DFT results

Task: estimate the HSE06@PBE result for the gallium aluminum arsenide GaAl2As3 (I-4m2).
Answer: computed energy gap 2.01 eV